Computed values

formula & symmetry & case & functional & result \\
\hline
Cs$_{2}$Rb$_{2}$CdP$_{2}$ & R$\bar{3}$m & - & PET-MAD-S 1.6 (machine-learned potential) & lowest zone-center optical phonon frequency (negative if imaginary) 32.08 cm-1; average lattice thermal conductivity at room temperature 0.635 W/m·K; lattice contribution to the thermal conductivity normal to the c axis at room temperature 0.689 W/m·K; κ$_{L}$ along the c axis at room temperature 0.527 W/m·K; isotropic average of the lattice thermal conductivity tensor at room temperature in the absence of isotopic disorder 0.636 W/m·K \\
NaAlPH & P6$_{3}$mc & at p = 7.5 GPa & r2SCAN & lowest zone-center optical phonon frequency (negative if imaginary) 112.0 cm-1; mean high-frequency relative permittivity 5.524; mean long-wavelength refractive index 2.350; optical anisotropy Δn (n$_{e}$ − n$_{o}$) -0.334 \\
ordered SrMg$_{0.5}$Zn$_{0.5}$ & P4/mmm & strained +3.38% in shear between [100] and [001] & PET-OMat-S (machine-learned potential) & lowest zone-center optical phonon frequency (negative if imaginary) 71.86 cm-1 \\
YZnAsS & R$\bar{3}$m & at the lattice parameters of YZnPS & PET-OMAD-S+D3(BJ) (machine-learned potential) & lowest zone-center optical phonon frequency (negative if imaginary) 46.79 cm-1 \\
NaLiGeF$_{6}$ & P312 & - & PBEsol & lowest zone-center optical phonon frequency (negative if imaginary) 117.5 cm-1; mean high-frequency relative permittivity 1.975; mean long-wavelength refractive index 1.405; optical anisotropy Δn (n$_{e}$ − n$_{o}$) -0.027 \\
MgZn3O4 & R3m & - & PBEsol & lowest zone-center optical phonon frequency (negative if imaginary) 65.54 cm-1; average lattice thermal conductivity at room temperature 30.89 W/m·K; lattice contribution to the thermal conductivity normal to the c axis at room temperature 35.17 W/m·K; isotropic average of the lattice thermal conductivity tensor at room temperature in the absence of isotopic disorder 33.57 W/m·K \\
V3Mo3Pd2 & R32 & - & r2SCAN & lowest zone-center optical phonon frequency (negative if imaginary) 102.8 cm-1 \\
Cs$_{2}$TlVSe$_{4}$ & I$\bar{4}$2m & - & r2SCAN & lowest zone-center optical phonon frequency (negative if imaginary) 30.08 cm-1; mean high-frequency relative permittivity 5.113; mean long-wavelength refractive index 2.261 \\